amorphous phase of In-Ga-Zn-O with 1:4:1 cation stoichiometry, O atom (bonded to 1 In and 3 Ga at 1.86 to 2.55 Å), quenched structure 5, no defects | LAK on r²SCAN geometries (remark: such values missed their lab check; a learned potential made the glass) | quadrupole coupling C_Q of ¹⁷O: 3.69 MHz
amorphous In-Ga-Zn oxide (In:Ga:Zn = 1:2:1), O atom (bonded to 1 In, 1 Ga and 1 Zn; 2.54 Å from the defect) at interstitial H (charge -1; as H on metal; nearest metals Zn at 1.6 Å, Ga at 1.9 Å, Ga at 3.0 Å, Ga at 3.1 Å and Ga at 3.2 Å) | LAK on r²SCAN geometries (remark: such values missed their lab check; a learned potential made the glass; usually not the lowest form at this charge) | quadrupole coupling C_Q of ¹⁷O: 4.54 MHz
amorphous In-Ga-Zn oxide (In:Ga:Zn = 3:2:1), O atom (bonded to 2 In and 1 Ga; 3.57 Å from the defect) at an O vacancy holding one H (charge -1; as H on metal; the missing O was bonded to 2 In, 1 Ga and 1 Zn; nearest metals Ga at 1.6 Å, In at 2.1 Å, In at 2.2 Å, Zn at 2.9 Å and Zn at 3.0 Å) | HSE06 on r²SCAN geometries (remark: such values missed their lab check; a learned potential made the glass; it may ionize in a larger cell; metals trap two of the electrons, and in HSE06 such forms are almost never as stable as charge +1) | quadrupole coupling C_Q of ¹⁷O: 5.81 MHz
amorphous phase of In-Ga-Zn-O with 2:1:2 cation stoichiometry, O atom (bonded to 2 In and 2 Zn at 2.04 to 2.13 Å), quenched structure 5, no defects | r²SCAN with semicore states (remark: such values missed their lab check; a learned potential made the glass) | quadrupole coupling C_Q of ¹⁷O: -2.41 MHz
amorphous InZnO_x (In/Zn = 1/1), O atom (bonded to 2 In and 1 Zn at 1.90 to 2.09 Å), quenched structure 6, no defects | LAK on r²SCAN geometries (remark: such values missed their lab check; a learned potential made the glass) | quadrupole coupling C_Q of ¹⁷O: 4.56 MHz
amorphous InGaO_x (In/Ga = 1/5), O atom (bonded to 3 Ga; 3.25 Å from the defect) at an O vacancy holding one H (charge -1; as H on metal; the missing O was bonded to 3 Ga; nearest metals Ga at 1.4 Å, Ga at 1.9 Å, Ga at 2.0 Å, Ga at 3.2 Å and Ga at 3.5 Å) | HSE06 on r²SCAN geometries (remark: such values missed their lab check; a learned potential made the glass; metals trap two of the electrons, and in HSE06 such forms are almost never as stable as charge +1; the sign means little, as η is near 1) | quadrupole coupling C_Q of ¹⁷O: -2.62 MHz
amorphous GaZnO_x (Ga/Zn = 1/2), O atom (bonded to 2 Ga and 2 Zn at 1.90 to 2.05 Å), quenched structure 6, no defects | r²SCAN with semicore states (remark: such values missed their lab check; a learned potential made the glass) | quadrupole coupling C_Q of ¹⁷O: 2.69 MHz
amorphous GaZnO_x (Ga/Zn = 2/1), O atom (bonded to 1 Ga and 2 Zn; 3.48 Å from the defect) (the higher in coupling of 2 such) at interstitial H (charge -1; as a hydroxyl; nearest metals Zn at 2.3 Å, Ga at 2.4 Å, Ga at 2.5 Å, Ga at 2.7 Å and Ga at 2.8 Å) | r²SCAN (remark: such values missed their lab check; a learned potential made the glass; metals trap two of the electrons; includes a lasting rearrangement of the glass) | quadrupole coupling C_Q of ¹⁷O: 5.58 MHz | field-gradient asymmetry η: 0.56